DFT results

Within DFT-HSE06, a neutral Se-on-Te antisite (site 1 of 3) in Pb7Se2Te5 (space group P-1) (28-atom cell) is found to have a calculated widest gap near the Fermi level of 0.895 eV and a calculated gap between filled and empty levels of 0.895 eV. Within MACE-MPA-0 (machine-learned potential), HfSc5Ru4Ni2 (space group I4/mmm) is found to have a bulk modulus of 140 GPa. ZrAgAl (space group Cmcm) was studied in DFT-HSE06, where its calculated band gap equals 0.00 eV. Within DD-r2SCANH, a neutral S vacancy (next to 1 Cd, 1 Mg and 2 Zn) in MgCdZn4S6 (space group R3) (48-atom cell) is found to have a calculated widest gap near the Fermi level of 3.791 eV and a calculated gap between filled and empty levels of 3.791 eV. Within OFR2, substitutional Ta on the W site (Ta_W) (next to 4 Ti and 10 W) in Ti2W7 (space group P-3m1) (1/28 substitution) (remark: doubtful: it includes the strain energy of another functional's geometry) is found to have a substitution energy of 0.14 eV. Within DFT-PBEsol, substitutional Ti on the Cr site (Ti_Cr) (next to 8 Cr) in V3Cr4 (space group R-3) (1/16 substitution) is found to have a density of states within about 0.4 eV of the Fermi level of 0.998 states/eV per atom. A neutral Au monovacancy (V_Au) (site 4 of 4) in Au4Ga3Sn3 (space group P3m1) (40-site supercell) was studied in r2SCAN+SOC, where its density of states within about 0.4 eV of the Fermi level equals 0.340 states/eV per atom. A neutral Ge monovacancy (V_Ge) (site 1 of 7) in SnGe13 (space group Imm2) (in the germanium-rich limit, using a cell of 28 atoms) was studied in DFT-HSE06 (remark: doubtful: it includes the strain energy of another functional's geometry), where its formation energy equals 2.22 eV. The (100) surface of V4NiGa (space group Cmmm) (7.8 Å thick layer) was studied in r2SCAN+rVV10, where its work function equals 4.62 eV. The (110) surface of Y3CoTe (space group P21/m) (10.4 Å thick layer) was studied in vdW-DF2 (remark: doubtful: it includes the strain energy of another functional's geometry), where its surface energy equals 0.92 J/m². Within DFT-r2SCAN, a neutral N monovacancy (V_N) (next to 3 Al and 1 Ga) in Ga2AlN2P (space group P3m1) (24-site supercell) is found to have a mean outward shift of the defect site's first shell of neighbours of 0.004 Å and a largest shift of a host atom of 0.286 Å. Within DFT-r2SCAN, a neutral Al vacancy in Ag2CuAl2 (space group R-3m) (35-atom cell) is found to have a mean outward shift of the defect site's first shell of neighbours of -0.003 Å and a largest shift of a host atom of 0.121 Å. Within DFT-HSE06, a (11-20) surface slab of Ti2O3 (thickness ~8 Å, Se replacing the outermost O atoms) is found to have a work function of 4.66 eV. Within OFR2, substitutional Cr on the Ru site (Cr_Ru) in TaRuP (space group Pnma) (1/8 substitution) is found to have a density of states within about 0.4 eV of the Fermi level of 0.462 states/eV per atom. A neutral C vacancy (next to 1 Cr, 3 Hf and 2 Ti) in Hf4TiCrC4 (space group C2/m) (30-atom cell, from the pure elements) was studied in DFT-r2SCAN, where its formation energy equals 2.22 eV. The (010) surface of arsenopyrite-type FeAsSe (11.6 Å thick layer) was studied in HISS, where its electron affinity equals 4.61 eV. Within DFT-HSE06, RbNbAsO5Cl (space group P4/nmm) is found to have a lattice constant a of 6.681 Å and a lattice constant c of 7.901 Å. Hf2CoNi6 (space group C2/m) was studied in DFT-PBEsol, where its longitudinal speed of sound in a polycrystal equals 5.358 km/s, its transverse speed of sound in a polycrystal equals 2.793 km/s and its elastic Debye temperature equals 403.4 K. The (100) surface of CuZn3Ga (space group Cmcm) (6.4 Å thick layer) was studied in DFT-r2SCAN, where its work function equals 4.60 eV. Within SevenNet-0 (machine-learned potential), Y2IrIn (space group P4/mmm) (remark: doubtful: it relaxed to a cell whose proportions differ from the given one's by over 8%) is found to have a formation energy of -0.74 eV per atom. Substitutional Ge on the Ga site (Ge_Ga) (site 2 of 2) in Ga2AlB2P5 (space group Cm) (1/10 substitution) was studied in N12 (remark: doubtful: it includes the strain energy of another functional's geometry), where its substitution energy equals 1.51 eV. Within DFT-r2SCAN, Fe3Co4 (space group Fmmm) is found to have a density of 8.493 g/cm³, a mean distance to the nearest neighbour of 2.455 Å and a mean distance from Fe to its 12 nearest neighbours of 2.552 Å. Within r2SCAN+rVV10, a neutral Cu monovacancy (V_Cu) in FeCuBi2O6 (space group R3) (40-atom cell, chemical potentials of the pure elements) (remark: not the ground state; doubtful: it includes the strain energy of another functional's geometry) is found to have a formation energy of 2.26 eV. The (111) surface of L12 Ni3Ge (4.1 Å thick layer) was studied in DFT (LDA) (remark: doubtful), where its work function equals 5.22 eV. Within DFT (LDA), Ta4NiPt3Si4 (space group P-43m) (remark: doubtful: it includes the strain energy of another functional's geometry) is found to have a formation energy of -0.36 eV per atom. As substituting for Si (10-fold site) in Co2AuSi4 (space group R-3m) (1 in 16) was studied in DFT (LDA) (remark: doubtful: it includes the strain energy of another functional's geometry), where its substitution energy equals 0.74 eV. Cr3FeCo4 (space group Fmm2) was studied in PET-OMat-S (machine-learned potential), where its volume equals 10.6 Å³ per atom. Within r2SCAN+rVV10, substitutional Cr on the In site (Cr_In) in InN (1/24 substitution) (remark: doubtful: the moment doesn't fit the electron count, so bands are partly filled on this k-mesh) is found to have a net spin moment of the cell of 2 μB and a largest spin moment on one atom of 1.778 μB. Within vdW-DF-C09, La2Y3Bi4Sb (space group Imm2) (remark: doubtful: it includes the strain energy of another functional's geometry) is found to have a formation energy of -1.04 eV per atom. Within HSEsol, the (110) surface of Ta4NbMo5 (space group P4/mmm) (6.8 Å film) is found to have a work function of 4.85 eV. Within DFT (LDA), CaScTiPt2 (space group I-4m2) (remark: doubtful: it includes the strain energy of another functional's geometry) is found to have a formation energy of -0.86 eV per atom. A neutral Sb monovacancy (V_Sb) in BiSbTe (space group Pnma) (24-atom cell, chemical potentials of the pure elements) was studied in DFT-r2SCAN, where its formation energy equals 1.25 eV.